{"formula": "orthorhombic Cu₂CoSc₃", "sg": "Cmmm", "case": "(010) surface plane, slab thickness = 20.2 Å", "xc": "SevenNet-0 (machine-learned potential)", "specific surface energy [J/m^2]": 0.99}
{"formula": "rhombohedral Co₆W₇", "sg": "R3̄m", "case": "(101̄1) surface plane, slab thickness = 8.1 Å", "xc": "MACE-MPA-0 (machine-learned potential)", "specific surface energy [J/m^2]": 3.09}
{"formula": "trigonal Co₂Ru₃", "sg": "P3̄m1", "case": "(101̄0) surface plane, slab thickness = 9.1 Å", "xc": "DFT (PBEsol)", "specific surface energy [J/m^2]": 2.96}
{"formula": "α-AlCuBr₄", "sg": "P4̄2c", "case": "(101) surface plane, slab thickness = 5.0 Å", "xc": "DFT (r2SCAN)", "specific surface energy [J/m^2]": 0.10}
{"formula": "tetragonal RuNiLaBaO₆", "sg": "I4̄", "case": "(100) surface plane, slab thickness = 8.3 Å", "xc": "r2SCAN+rVV10", "specific surface energy [J/m^2]": 1.46}
{"formula": "Zn4S3Te", "sg": "R3m", "case": "(11-20) surface, 3.9 Å film", "xc": "DFT (r2SCAN)", "specific surface energy [J/m^2]": 0.29}
{"formula": "SrPtAs", "sg": "I41md", "case": "(110) surface, 13.6 Å film", "xc": "DFT (PBEsol)", "specific surface energy [J/m^2]": 0.87}
{"formula": "tetragonal AgAuPdCa", "sg": "I4̄m2", "case": "(100) surface plane, slab thickness = 6.3 Å", "xc": "optB88-vdW", "remark": "doubtful: it includes the strain energy of another functional's geometry", "specific surface energy [J/m^2]": 1.09}
{"formula": "tetragonal NbSiSb", "sg": "P4/nmm", "case": "(100) surface plane, slab thickness = 3.6 Å", "xc": "DFT (PBEsol)", "specific surface energy [J/m^2]": 1.81}
{"formula": "orthorhombic Cu₅Ni", "sg": "Amm2", "case": "(010) surface plane, slab thickness = 7.5 Å", "xc": "DFT (LDA)", "remark": "doubtful: it includes the strain energy of another functional's geometry", "specific surface energy [J/m^2]": 2.19}
{"formula": "trigonal La₃Te₂S", "sg": "P3̄m1", "case": "(112̄0) surface plane, slab thickness = 8.6 Å", "xc": "r2SCAN+SOC", "remark": "doubtful: it includes the strain energy of another functional's geometry", "specific surface energy [J/m^2]": 0.82}
{"formula": "trigonal Ta₂BaO₆", "sg": "P3̄1m", "case": "(112̄0) surface plane, slab thickness = 5.3 Å", "xc": "BEEF-vdW", "remark": "doubtful: it includes the strain energy of another functional's geometry", "specific surface energy [J/m^2]": 0.65}
{"formula": "NbFeGe", "sg": "Pnma", "case": "(010) surface, 9.5 Å film", "xc": "PET-OMat-S (machine-learned potential)", "specific surface energy [J/m^2]": 2.14}
{"formula": "orthorhombic Pd₄Ge", "sg": "Cmmm", "case": "(100) surface plane, slab thickness = 6.0 Å", "xc": "DFT (r2SCAN)", "specific surface energy [J/m^2]": 1.41}
{"formula": "monoclinic RuAsSe", "sg": "P2₁/c", "case": "(110) surface plane, slab thickness = 8.2 Å", "xc": "DFT (PBEsol)", "specific surface energy [J/m^2]": 1.45}
{"formula": "ZrPdIn2", "sg": "Cmcm", "case": "(110) surface, 8.1 Å film", "xc": "DFT (PBEsol)", "specific surface energy [J/m^2]": 1.59}